{"compound": "KCdGeAs2", "space_group": "P-1", "method": "r2SCAN+rVV10", "density [g/cm³]": 4.79, "energy above competing phases [meV/atom]": -23, "cohesive energy [eV/atom]": 2.88}
{"compound": "Li3Mn4Ni4Ge4", "space_group": "#121", "method": "DFT-r2SCAN", "largest atomic moment [μB]": 3.66, "magnetisation [T]": 0.93, "size of the spin polarisation at Fermi level [%]": 35, "lead of parallel spins over the best other order [meV per magnetic atom]": 167}
{"compound": "Ca4Ag4Cd", "space_group": "#139", "method": "DFT-r2SCAN", "density [g/cm³]": 4.78, "energy above competing phases [meV/atom]": 25, "cohesive energy [eV/atom]": 2.61, "states at Fermi level [per eV per atom]": 0.49}
{"compound": "K2Fe3O6", "space_group": "#12", "method": "r2SCAN+U", "largest atomic moment [μB]": 3.97, "magnetisation [T]": 0.00, "lead of parallel spins over the best other order [meV per magnetic atom]": -16}